Calculations on tetragonal Al$_8$Cu$_4$Lu (space group I4/mmm) (r2SCAN structure) with r²SCAN with spin–orbit coupling + Boltzmann transport with a constant mean free path (remark: the same calculation in r2SCAN missed its lab check) yield a 295 K Hall concentration (unsigned, from the mean Hall coefficient) of 7.42 ×10²² cm⁻³ and a μ$_H$/λ at 295 K (mean free path λ in nm) of 0.492 cm² V⁻¹ s⁻¹.

Calculations on NiAs-type IrSn (space group P63/mmc) (r2SCAN structure) with HSE06 + Boltzmann transport with a constant mean free path (remark: the same calculation in r2SCAN missed its lab check) yield a 295 K Hall concentration (unsigned, from the mean Hall coefficient) of 9.94 ×10²² cm⁻³ and a μ$_H$/λ at 295 K (mean free path λ in nm) of 0.552 cm² V⁻¹ s⁻¹.